Within PBEsol ΔSCF on r2SCAN geometries, a Hf atom (bonded to 6 O at 2.07 to 2.25 Å; 2.6 Å into the orthorhombic Hf0.5Zr0.5O2 from the electrode's outer plane that the polarization points towards) in a stack of orthorhombic Hf0.5Zr0.5O2 between W(001) electrodes (remark: atoms' shifts narrowly missed their lab check; one small model of the interface; a final state screened by an electron from the metal, up to 1 eV under the poorly screened one; the oxide's binding energies are probably too high) is found to have a ΔEB(Hf 4f) relative to HfF4 vapor (solid referred to the Fermi level, vapor to the vacuum level) of -8.81 eV.
Substitutional Na on the Hf site in ordered Hf0.5Zr0.5O2 (space group Cmmm) was studied in DFT-HSE06, where its highest stable charge q equals 1 e and its q_min (lowest stable charge state) equals -3 e.
Within HSE06 ΔSCF, a Hf atom (bonded to 6 O at 1.98 to 2.51 Å; 2.5 Å from the defect's centre; 2.5 Å into the amorphous HfO2 from the interface) at interstitial H (charge +1; 0.2 Å into the amorphous HfO2 from the interface) in a stack of amorphous HfO2 on amorphous In3GaZn2O8 (remark: atoms' shifts narrowly missed their lab check; one small model of the interface; the frozen core made Hf's shifts 21% too large in test molecules) is found to have an EB(Hf 4f, with defect) − EB(Hf 4f, same atom without defect) of 0.45 eV.
a Se vacancy with added 2 F near the interface of amorphous HfO2 on monolayer WSe2 (1.6 Å into the monolayer WSe2 from interface 1) was studied in HSE06+D3(BJ) (remark: one site in one model), where its total spin magnetisation in charge state -2 equals 0.00 μB.
single Ir atom on free-standing ML 1T-ZrS2 with a top-bottom S vacancy pair at the shortest possible separation (at the transition state for passing through) was studied in r2SCAN+rVV10, where its perpendicular distance from the mid-plane of the sheet equals 0.23 Å, its net Bader charge of Ir equals -1.03 e, its nearest-neighbour Ir–Zr distance equals 2.43 Å, its nearest-neighbour Ir–S distance equals 2.51 Å and its energy cost of deforming the sheet equals 0.87 eV.
Within DFT-HSE06, an interstitial S atom in c-silicon (in the lowest form on its migration path) (remark: the same calculation in r2SCAN missed its lab check) is found to have a lowest principal value of the force dipole tensor at defect charge q = 0 (positive when it dilates the crystal) of 3.5 eV, a second-largest principal component of the elastic dipole tensor for charge state 0 (positive if the defect expands the lattice) of 5.4 eV and a largest principal value of the elastic dipole tensor in charge state 0 (positive for lattice expansion) of 24.4 eV.
Substitutional Mg on the Si site complexed with an interstitial O atom in 4H-silicon carbide (4H polytype, charge -2, C1 symmetry, local vibrational mode: the highest of 2 found about its light atoms, mainly a stretch of C-O) was studied in DFT-r2SCAN, where its proportion of the vibrational mode's kinetic energy localised on the oxygen of the defect equals 0.50, its squared amplitude of the normalized mass-weighted eigenvector on a C atom 1.41 Å from the defect O equals 0.43, its squared amplitude of the normalized mass-weighted eigenvector on a Si atom 1.60 Å from the defect O equals 0.03 and its polar angle θ of the displacement relative to c (defect O) equals 66 degrees.
Within r2SCAN + Boltzmann transport with a constant mean free path, Zr9Pt11 (space group I4/m) (r2SCAN structure) (remark: this method missed its lab check; the mean Hall coefficient's sign depends on the scattering that is assumed; the bands' parts of the mean Hall coefficient nearly cancel, so unequal scattering could change even its sign) is found to have an ordinary low-field Hall coefficient RH for B ∥ a at 295 K (negative for electrons) of -0.627 ×10⁻¹⁰ m³/C, an initial slope dρ_H/dB of the ordinary Hall resistivity at 295 K for B ∥ c (negative if electron-like) of 1.31 ×10⁻¹⁰ m³/C and an ordinary Hall effect (OHE) coefficient averaged over orientations at 295 K (weak field, negative for electrons) of 0.018 ×10⁻¹⁰ m³/C.
a polar Pca2_1 Hf0.5Zr0.5O2(001) slab between the (110) faces of two molybdenum electrodes shorted together (8 cation planes thick, ordered alloy, bcc Mo strained to fit the film, abrupt single-domain model, polarization counted from cubic fluorite, with 1/2 N added for each outermost cation at its top interface, polarized away from the top interface) was studied in PBEsol with a finer k-mesh on r2SCAN+rVV10 geometries (remark: not checked against measurements; includes any change in the interface's reconstruction), where its uncorrected reaction energy for N uptake by the stoichiometric interface from N2 at 0 K equals -1.92 eV per N added.
Within rev-vdW-DF2, Ru(C2H5)(CO)2* dissociation into Ru(C2H5)(CO)* and CO* on Ru(10-15) is found to have a Ru-C bond length in the transition state (breaking bond) of 2.14 Å, a magnitude of the imaginary vibrational wavenumber at the saddle point, slab kept rigid of 40 cm⁻¹, a net atomic Bader charges summed over the adsorbate in the transition state of -0.73 e and a zero-point energy correction to the forward activation energy of -0.01 eV.
The reaction O-[C3H9Si]* + MoO2Cl2 → O-MoO2Cl* + [C3H9Si]Cl at a full inhibitor layer of (diethylamino)trimethylsilane (bound by SiMe3(NEt2) + H* → SiC3H9* + C4H11N; 2.8 per nm²), less one molecule per cell, on non-crystalline SiO2 with 4.1 surface OH groups per square nanometer (1.45 nm² cell) was studied in HSE06-D3(BJ)//r2SCAN+rVV10 (remark: not checked against measurements; one patch of a glass that a learned potential made; the slab has a lower form), where its ΔETS (vs. separated reactants) equals 0.97 eV, its transition-state energy relative to the adsorbed state equals 1.60 eV, its E(adsorbed products) − E(separated reactants) equals -0.47 eV and its ΔE, separated reactants → separated products equals 0.23 eV.
Within harmonic transition-state theory on optB88-vdW//rev-vdW-DF2, the reaction RhCp(CO)2* → RhCp(CO)* + CO* on Rh(111) precovered with 1.3 (Cp) per nm² (1.57 nm² cell) (remark: the same calculation in rev-vdW-DF2 missed its lab check on clean surfaces' barriers; it may split as it lands; may be too fast, as any rise to the separated fragments isn't counted) is found to have a log₁₀ of the forward rate constant kf (s⁻¹) at 200 °C of 11.7, a log₁₀ of the forward rate constant kf (s⁻¹) at 300 °C of 11.9 and a log₁₀ of the forward rate constant kf (s⁻¹) at 400 °C of 12.1.
Within r2SCAN with a full core hole, an O atom (neighbours Ga at 1.92 Å (which has 4 O), Ga at 1.93 Å (4 O), In at 2.14 Å (5 O); 2.51 Å from the defect) at an O vacancy (charge +2; the missing O was bonded to 1 In and 3 Ga; nearest metals Ga at 2.2 Å, In at 2.3 Å, Ga at 2.5 Å, Ga at 2.6 Å and Ga at 3.0 Å) in amorphous In-Ga-Zn-O (In:Ga:Zn = 1:3:2) (1 eV broadening, energy scale calibrated to ZnO's measured peak) (remark: such values missed their lab check; a learned potential made the glass) is found to have an O K-edge onset energy (σ = 0.25 Mb) of 532.02 eV, an absorption-weighted mean photon energy ⟨E⟩ at the O K edge from 528 to 548 eV of 538.35 eV, an energy of the 1st of 4 peaks in the oxygen K-edge X-ray absorption spectrum of 533.7 eV, a position of the 2nd of 4 oxygen K-edge absorption peaks of 538.3 eV, an energy of the 3rd of 4 absorption maxima at the oxygen K edge of 544.0 eV and an O K-edge XAS peak position (4th of 4 peaks) of 546.6 eV.
Ti on Ge's site in diamond-cubic Ge (space group Fd-3m) was studied in DFT-HSE06 (remark: a further charge may be stable; this method missed its lab check), where its sole stable charge state equals 0.00 e.
The reaction Si2H6(g) + H* → SiH3* + SiH4(g) (exchange with a surface group; the two bonds swap partners) at a surface Ge atom next to Ge on Si(001)-(2×1)-H surface (2.36 nm² cell) was studied in transition-state theory on HSE06-D3(BJ)//r2SCAN+rVV10 (remark: not checked against measurements), where its log10 of the gas-surface reaction rate in s⁻¹ per free site at a reactant gas pressure of 1 Torr and 400 °C equals -10.4, its log10 of the gas-surface reaction rate in s⁻¹ per free site at a reactant gas pressure of 1 Torr and 600 °C equals -7.3, its log10 of the gas-surface reaction rate in s⁻¹ per free site at a reactant gas pressure of 1 Torr and 800 °C equals -5.3, its log10 of the gas-surface reaction rate in s⁻¹ per free site at a reactant gas pressure of 1 Torr and 1000 °C equals -3.8, its common logarithm of the rate constant in s⁻¹ for the adsorbed reactant to cross the barrier at 400 °C equals -3.4 and its common logarithm of the rate constant in s⁻¹ for the adsorbed reactant to cross the barrier at 600 °C equals 0.5.
the gas-phase oxidative addition Ru(dmbd)(CO)2 + CH3OH → RuH(CH3O)(dmbd)(CO)2 (dmbd: 2,3-dimethylbutadiene) was studied in ωB97X-D3(BJ) (remark: a species has a lower, rearranged form; the path may end in a higher isomer of the product), where its Hirshfeld charge on Ru in the product equals 0.34 e.
Within r2SCAN molecular dynamics, a struck Hf lattice atom in hafnium oxide (monoclinic baddeleyite structure, axes a < b < c, β = 99°, bonded to 7 O, 192-atom cell at 0 K, kicked about 3° off [100], 33° from pointing at a bonded neighbour, on a line that passes 1.1 Å from the O atom 1.7 Å ahead, one trajectory after a recoil of 14.3 eV) (remark: may be off, as a trajectory didn't conserve energy well) is found to have a PE at 92.04 fs, referenced to the perfect lattice of 10.87 eV, a PE at 137.04 fs, referenced to the perfect lattice of 10.52 eV, a PE at 208.29 fs, referenced to the perfect lattice of 9.76 eV, a PE at 309.53 fs, referenced to the perfect lattice of 6.30 eV, a PE at 463.28 fs, referenced to the perfect lattice of 6.88 eV and a PE at 695.77 fs, referenced to the perfect lattice of 5.28 eV.
Within DFT-HSE06, polar orthorhombic (Pca21) Hf0.5Zr0.5O2 with Ti on 12.5% of the cation sites (stress-free, one quasi-random Hf14Zr14Ti4O64 cell) (remark: not checked against measurements) is found to have an average high-frequency dielectric constant ε∞ of 4.70.
Within rev-vdW-DF2, an ordered monolayer of the amine C8H19N (R-NH2 → RNH2*, R = octyl) on adsorbate-free Cu(100) surface (remark: not checked against measurements; a small difference, which magnifies errors; at one density or more, not every molecule is bonded to the surface) is found to have a reaction energy ΔEr per molecule inserted into the monolayer (from 3.94 to 4.51 molecules/nm², negative if downhill) of -0.9 eV and a reaction energy ΔEr per molecule inserted into the monolayer (from 4.51 to 5.26 molecules/nm², negative if downhill) of -0.9 eV.
Within binary-encounter-Bethe (BEB) theory on Hartree-Fock orbitals with an ωB97M-V threshold, gaseous GaCl2(StBu) (name: (tert-butanethiolato)dichlorogallium) (remark: not checked against measurements) is found to have a kiz (Maxwellian, Te = 2 eV) of 4.1e-16 m³/s, a kiz (Maxwellian, Te = 3 eV) of 3.7e-15 m³/s, a kiz (Maxwellian, Te = 5 eV) of 2.7e-14 m³/s and a kiz (Maxwellian, Te = 10 eV) of 1.5e-13 m³/s.
Within ωB97X-D3(BJ), gaseous NbO(OMe)3 (name: trimethoxooxoniobium) is found to have a Hirshfeld charge on Nb of 0.98 e, a Hirshfeld charge on the terminal O atom bonded to the central Nb of -0.43 e and a Hirshfeld charge on each methoxy ligand of -0.18 e.
gaseous AlCl(OiPr) (name: chloro(isopropoxo)aluminium) was studied in CCSD(T)//ωB97X-D3(BJ) (remark: not checked against measurements), where its vertical ionization potential equals 8.35 eV, its adiabatic IE with rearrangement upon ionization equals 7.09 eV, its vertical electron affinity equals 1.43 eV, its adiabatic electron affinity (AEA) equals 2.02 eV and its anion VDE equals 2.52 eV.
Within PBE0-D3(BJ)//ωB97X-D3(BJ), the gas-phase dissociative ionization e⁻ + SnMe(CF3) → Sn(CF3) + CH3⁺ + 2 e⁻ (remark: not checked against measurements) is found to have a thermochemical threshold at 0 K of 12.35 eV.
The 81 O atoms in amorphous In-Zn-O with In:Zn = 1:3 (defect-free, quenched sample 4) was studied in LAK on r2SCAN geometries (remark: such values missed their lab check; a learned potential made the glass), where its ¹⁷O C_Q magnitude averaged over all sites equals 2.25 MHz, its magnitude of the ¹⁷O quadrupole coupling constant C_Q averaged over the 6 atoms with 3 metal nearest neighbors equals 3.38 MHz, its magnitude of the ¹⁷O quadrupole coupling constant C_Q averaged over the 71 atoms with 4 metal nearest neighbors equals 2.18 MHz and its magnitude of the ¹⁷O quadrupole coupling constant C_Q averaged over the 4 atoms with 5 metal nearest neighbors equals 1.83 MHz.
Within r2SCAN-D4//ωB97X-D3(BJ), the reactant complex of the gas-phase ligand exchange CuI + SiH3N(CH3)2 → Cu(N(CH3)2) + SiH3I (singlet) (remark: not checked against measurements) is found to have a ΔH_298 with respect to the isolated reactants of -164.0 kJ mol⁻¹.
H at an interstitial site in amorphous In-Ga-Zn oxide (In:Ga:Zn = 2:3:1 at. ratio) (174-atom sample no. 7, Fermi level at the conduction band minimum, against ½H2) was studied in HISS (remark: a learned potential made the glass; the activation energy is too high, to judge by measurements), where its E_form,min + E_mig (long-range), charge +1 equals 0.72 eV.
AuBe (space group P213) (r2SCAN structure) was studied in DFT-HSE06, where its ρ₀λ product (constant mean free path approximation) equals 13.9 ×10⁻¹⁶ Ω m².
Within r2SCAN-D4//ωB97X-D3(BJ), the gas-phase reaction Mo(MeCp)(CO)(NO) + Si(OH)(NH2)3 → MoH(OSi(NH2)3)(MeCp)(CO)(NO) (second reactant: a molecular model of a silanol on nitride; surface modeled: silicon nitride) (remark: not checked against measurements) is found to have a H(TS) − H(separated reactants) at 298 K on the singlet (S = 0) surface of -46.0 kJ mol⁻¹.
Within r2SCAN+rVV10//rev-vdW-DF2, H–Si bond scission of SiH* to H* + Si* over Co(0001) (remark: not checked against measurements) is found to have a reaction energy relative to isolated adsorbed species, without coadsorbate interactions of -0.10 eV.
An O atom (neighbours Zn at 1.93 Å (which has 4 O), In at 2.09 Å (4 O), In at 2.13 Å (5 O); 2.8 Å from the defect) at an O vacancy (charge +1; the missing O was bonded to 2 In and 1 Ga; nearest metals Ga at 2.0 Å, In at 2.3 Å, In at 2.6 Å, Zn at 2.8 Å and In at 3.1 Å) in amorphous InGaZnO4 quenched at 270 K/ps was studied in HSE06 on r2SCAN geometries (remark: not checked against measurements; a learned potential made the glass; this form is never the stable one in HSE06), where its A_iso(¹⁷O) equals -51.5 MHz, its ¹⁷O hyperfine principal value (smallest in magnitude) equals -43.4 MHz, its ¹⁷O hyperfine principal value (intermediate in magnitude) equals -44.0 MHz and its largest-magnitude principal component of the oxygen-17 hyperfine interaction equals -67.1 MHz.
Within ωB97X-D3(BJ), gaseous Nb(SiH3)2Cp(CO)3 is found to have a dipole moment of 4.05 D.
A C atom (bonded to 3 H and C; one of 2 alike) of intact adsorbed AlMe2(OiPr) on amorphous Al2O3 with 7.2 OH per nm² (coverage 0.90 per nm²) was studied in HSE06 ΔSCF on r2SCAN+rVV10 geometries (remark: not checked against measurements; one small patch, and a learned potential made the glass; the surface is metastable, as it has a lower form; a bond of the surface opens), where its C 1s XPS chemical shift vs. C bonded to 3 H and one C in gaseous Me2Al(OiPr) equals -0.39 eV.